First-principles data

Q: What does r²SCAN+rVV10 give for the (021) facet of orthorhombic Ba$_5$Pd$_3$Sn$_2$ (Cmcm)?
A: The γ$_{surf}$ is 0.56 J/m^2.

Q: What does DFT-r2SCAN give for the (101) surface of Ti4MoSiSb2 (I4/mcm)?
A: The γ$_{surf}$ is 1.57 J/m^2.

Task: estimate the r²SCAN+rVV10 result for the (0001) facet of rhombohedral Cd$_2$SbCl$_7$ (R$\bar{3}$m) (same facet, different termination).
Answer: γ$_{surf}$ 0.05 J/m^2

Task: estimate the r²SCAN+rVV10 result for the (11$\bar{1}$) facet of monoclinic ThN$_2$H$_2$ (P2$_1$/c).
Answer: γ$_{surf}$ 0.75 J/m^2

Q: What does r²SCAN+rVV10 give for the (10$\bar{1}$2) facet of trigonal SrInSiH (P$\bar{3}$m1)?
A: The γ$_{surf}$ is 0.78 J/m^2.

Task: estimate the DFT-r2SCAN result for the (0001) facet of trigonal BeZnAl$_6$As$_8$ (P3m1).
Answer: γ$_{surf}$ 0.61 J/m^2

Task: estimate the DFT-r2SCAN result for the (10-14) surface of YWN3 (R3c).
Answer: γ$_{surf}$ 1.62 J/m^2

Q: What does r²SCAN+rVV10 give for the (103) facet of tetragonal CaB$_2$C$_2$ (I4/mcm)?
A: The γ$_{surf}$ is 1.69 J/m^2.

Q: What does r²SCAN+rVV10 give for the (100) facet of monoclinic LiAuO$_2$ (C2/m) (remark: perhaps lowered by a distortion)?
A: The γ$_{surf}$ is 0.58 J/m^2.

Q: What does r²SCAN+rVV10 give for the (001) surface of tetragonal BaN5Th4 (P4/nmm)?
A: The γ$_{surf}$ is 0.24 J/m^2.

Task: estimate the r²SCAN+rVV10 result for the (101) facet of tetragonal BaPd$_2$Ge$_2$ (I4/mmm).
Answer: γ$_{surf}$ 0.97 J/m^2

Q: What does DFT-PBE give for the (10$\bar{1}$3) facet of hexagonal BaY$_2$Ga$_6$ (P6/mmm)?
A: The γ$_{surf}$ is 0.80 J/m^2.

Q: What does DFT-r2SCAN give for the (0001) surface of Hf2TiSe2S4 (R-3m)?
A: The γ$_{surf}$ is 0.04 J/m^2.

Task: estimate the r²SCAN+rVV10 result for the (150) surface of CaGa (Cmcm).
Answer: γ$_{surf}$ 0.86 J/m^2

Task: estimate the r²SCAN+rVV10 result for the (0001) facet of trigonal Li$_5$TeI$_3$ (P$\bar{3}$m1).
Answer: γ$_{surf}$ 0.08 J/m^2

Q: What does r²SCAN+rVV10 give for the (001) facet of tetragonal Ba$_2$Nb$_4$O$_7$ (I4/mmm)?
A: The γ$_{surf}$ is 0.77 J/m^2.

Q: What does DFT-PBE give for the (111) surface of YRe2 (Fd-3m) (another cut)?
A: The γ$_{surf}$ is 2.15 J/m^2.

Q: What does DFT-r2SCAN give for the (013) surface of LaPtGe2 (Immm)?
A: The γ$_{surf}$ is 1.15 J/m^2.

Q: What does DFT-r2SCAN give for the (103) facet of tetragonal YNi$_2$Ge$_2$ (I4/mmm) (without spin polarization)?
A: The γ$_{surf}$ is 1.21 J/m^2.

Task: estimate the DFT-PBE result for the (111) facet of L12 NbZn$_3$.
Answer: γ$_{surf}$ 1.85 J/m^2

Task: estimate the r²SCAN+rVV10 result for the (001) surface of CaO2 (I4/mmm).
Answer: γ$_{surf}$ 0.36 J/m^2

Task: estimate the r²SCAN+rVV10 result for the (001) facet of tetragonal RbCaSb (P4/nmm).
Answer: γ$_{surf}$ 0.22 J/m^2

Task: estimate the DFT-r2SCAN result for the (101) facet of monoclinic LiGaSi$_2$N$_4$ (Pm) (remark: may be polar).
Answer: γ$_{surf}$ 2.08 J/m^2

Task: estimate the DFT-PBE result for the (001) facet of tetragonal CaCoSi (P4/nmm) (without spin polarization).
Answer: γ$_{surf}$ 0.42 J/m^2

Task: estimate the DFT-r2SCAN result for the (10$\bar{1}$1) facet of WC-type zirconium monosulfide (P$\bar{6}$m2).
Answer: γ$_{surf}$ 1.64 J/m^2

Task: estimate the DFT-r2SCAN result for the (331) facet of cubic MgNi$_2$Ga (Fm$\bar{3}$m) (without spin polarization).
Answer: γ$_{surf}$ 1.50 J/m^2

Task: estimate the DFT-PBE result for the (0001) facet of rhombohedral CsPa$_2$Sc$_2$As$_5$ (R$\bar{3}$m).
Answer: γ$_{surf}$ 0.31 J/m^2

Task: estimate the DFT-r2SCAN result for the (112) facet of orthorhombic NiPtGe (Pnma) (without spin polarization).
Answer: γ$_{surf}$ 1.39 J/m^2

Task: estimate the DFT-PBE result for the (0001) facet of dhcp lanthanum metal.
Answer: γ$_{surf}$ 0.70 J/m^2

Task: estimate the DFT-r2SCAN result for the (100) facet of orthorhombic CuRhSnS$_4$ (Imma).
Answer: γ$_{surf}$ 0.77 J/m^2

Q: What does r²SCAN+rVV10 give for the (103) facet of tetragonal ThGeSi (I$\bar{4}$m2)?
A: The γ$_{surf}$ is 0.93 J/m^2.

Q: What does DFT-r2SCAN give for the (10$\bar{1}$0) facet of hexagonal CsPd$_3$Hg$_5$ (P6/mmm)?
A: The γ$_{surf}$ is 0.49 J/m^2.